Computed values

1. GaAl3As4 in Amm2, +1.5% uniaxial strain along [100]: r2SCAN+D3(BJ)-ATM strain energy 1.854 meV per atom, uniaxial stress (+ tensile, − compressive) 1.746 GPa
2. rhombohedral GaSbP$_{6}$ in R3m, (0001) plane strained biaxially by -2%: PET-OMAD-S (machine-learned potential) strain energy 6.020 meV per atom, avg. in-plane stress (+ = tension) -2.539 GPa
3. AlBN2 in R3m, -1% biaxial strain in the (0001) plane: TPSS strain energy 3.184 meV per atom, avg. in-plane stress (+ = tension) -5.943 GPa
4. WMoSe2Te2 in P3m1, -2% biaxial strain in the (0001) plane: rev-vdW-DF2 (remark: doubtful) strain energy 11.00 meV per atom
5. trigonal GaAl$_{2}$Sb$_{3}$ in P3m1, -2.4% [0001] uniaxial strain: DFT (PBE) strain energy 4.941 meV per atom, uniaxial stress (+ tensile, − compressive) -2.147 GPa
6. trigonal W$_{2}$SSe$_{3}$ in P3m1, (0001)-plane biaxial strain: +1.5%, cell clamped out of plane: PBE+D3(BJ) strain energy 6.460 meV per atom, avg. in-plane stress (+ = tension) 3.583 GPa
7. SiGe in Pmma, +1.2% uniaxial strain along [001]: rSCAN (remark: doubtful: it includes the strain energy of another functional's geometry) strain energy 2.800 meV per atom
8. ZrVN2 in P4/mmm, +0.75% uniaxial strain along [110]: CHGNet 0.3.0 (machine-learned potential) strain energy 0.352 meV per atom, uniaxial stress (+ tensile, − compressive) 1.531 GPa
9. thiospinel CuTi$_{2}$S$_{4}$ in Fd$\bar{3}$m, (001) plane strained biaxially by -1%: DFT (PBE) strain energy 1.565 meV per atom, avg. in-plane stress (+ = tension) -1.342 GPa
10. rhombohedral PbSnAs$_{2}$ in R3m, (0001) plane strained biaxially by -1.6%: SevenNet-l3i5+D3(BJ) (machine-learned potential) strain energy 3.608 meV per atom, avg. in-plane stress (+ = tension) -1.089 GPa
11. monoclinic Si$_{2}$CGe in Pm, +2.4% [001] uniaxial strain, lateral dimensions fixed: PET-OMat-S (machine-learned potential) strain energy 5.962 meV per atom, uniaxial stress (+ tensile, − compressive) 4.939 GPa
12. YSc3InN5 in R3m, +3.6% biaxial strain in the (0001) plane, other dimensions held: SevenNet-0 (machine-learned potential) strain energy 41.17 meV per atom, avg. in-plane stress (+ = tension) 13.78 GPa
13. monoclinic Si$_{5}$C$_{3}$ in Cm, (001) plane strained biaxially by -0.8%: Tersoff (force field) strain energy 1.504 meV per atom, avg. in-plane stress (+ = tension) -2.360 GPa
14. hexagonal Pd$_{3}$Ni$_{3}$GeSi$_{2}$ in P$\bar{6}$, (0001)-plane biaxial strain: -3%, cell clamped out of plane: SevenNet-0 (machine-learned potential) strain energy 30.28 meV per atom, avg. in-plane stress (+ = tension) -13.32 GPa
15. hexagonal InCuGa$_{2}$O$_{4}$ in P$\bar{6}$m2, sheared by +2.25% between the [0001] and [11$\bar{2}$0] axes: SevenNet-l3i5+D3(BJ) (machine-learned potential) strain energy 0.384 meV per atom, τ$_{shear}$ 0.459 GPa
16. tetragonal W$_{3}$MoO$_{12}$ in P4/mmm, (110) plane strained biaxially by +1%: PET-OMat-S (machine-learned potential) strain energy 3.839 meV per atom, avg. in-plane stress (+ = tension) 3.958 GPa
17. cubic LaAlO$_{3}$, (111) plane strained biaxially by +2%: RPBE+D3 strain energy 10.86 meV per atom, avg. in-plane stress (+ = tension) 7.903 GPa
18. monoclinic Ni$_{4}$SiGe$_{3}$ in Pm, sheared by +3.6% between the [001] and [100] axes: PET-OMat-S (machine-learned potential) strain energy 5.471 meV per atom, τ$_{shear}$ 3.666 GPa
19. rhombohedral LaYAl$_{2}$O$_{6}$ in R32, sheared by +3.6% between the [1$\bar{1}$00] and [0001] axes: MACE-MPA-0+D3(BJ) (machine-learned potential) strain energy 3.489 meV per atom, τ$_{shear}$ 3.518 GPa
20. trigonal CdGe$_{2}$SiTe$_{5}$ in P3m1, (0001) plane strained biaxially by -1.6%: rev-vdW-DF2 (remark: doubtful) strain energy 1.397 meV per atom
21. orthorhombic In$_{2}$Ga$_{2}$PSb$_{3}$ in Amm2, (001) plane strained biaxially by +2.4%: PBE+D3 strain energy 6.611 meV per atom, avg. in-plane stress (+ = tension) 1.525 GPa
22. rock-salt HfN in Fm$\bar{3}$m, (001) plane strained biaxially by +1.5%: SevenNet-l3i5 (machine-learned potential) strain energy 8.627 meV per atom, avg. in-plane stress (+ = tension) 7.694 GPa
23. ordered Cd0.5Mg0.5Cl2, nanosheet, +0.8% biaxial strain in its plane: PBE+D3(BJ) strain energy 0.512 meV per atom, mean normal membrane stress (tension positive) 0.352 N/m
24. vacancy-ordered double perovskite Cl$_6$Cs$_2$Pt, +0.75% biaxial strain in the (001) plane: DFT (PBEsol) strain energy 0.096 meV per atom, avg. in-plane stress (+ = tension) 0.145 GPa
25. trigonal Cd$_{3}$S$_{2}$Se in P3m1, +1% [0001] uniaxial strain: DFT (PBEsol) strain energy 0.459 meV per atom, uniaxial stress (+ tensile, − compressive) 0.682 GPa
26. MgHgSe2 in P3m1, -1.5% uniaxial strain along [1-100]: SevenNet-l3i5 (machine-learned potential) strain energy 0.814 meV per atom, uniaxial stress (+ tensile, − compressive) -0.592 GPa
27. Si2GeSn in P-4m2, -1% biaxial strain in the (001) plane: PET-MAD-S 1.6 (machine-learned potential) strain energy 1.630 meV per atom, avg. in-plane stress (+ = tension) -1.092 GPa
28. monoclinic Ga$_{3}$AlN$_{4}$ in Cm, (001)-plane biaxial strain: +2%, cell clamped out of plane: DFT (PBE) strain energy 11.34 meV per atom, avg. in-plane stress (+ = tension) 7.736 GPa
29. monoclinic Hf$_{3}$W$_{3}$C$_{5}$ in Cm, (001) plane strained biaxially by +1%: PET-OMat-S (machine-learned potential) strain energy 3.703 meV per atom, avg. in-plane stress (+ = tension) 4.853 GPa
30. monoclinic Au$_{3}$PdSn$_{4}$ in P2/m, +1% [100] uniaxial strain: PET-OMat-S (machine-learned potential) strain energy 0.588 meV per atom, uniaxial stress (+ tensile, − compressive) 0.803 GPa
31. tetragonal CdZnTe$_{2}$ in P$\bar{4}$m2, (001) plane strained biaxially by -3%: SevenNet-0 (machine-learned potential) strain energy 6.546 meV per atom, avg. in-plane stress (+ = tension) -1.123 GPa
32. tetragonal MgZnO$_{2}$ in P$\bar{4}$m2, (100) plane strained biaxially by -1.2%: DFT (PBE) strain energy 2.513 meV per atom, avg. in-plane stress (+ = tension) -2.530 GPa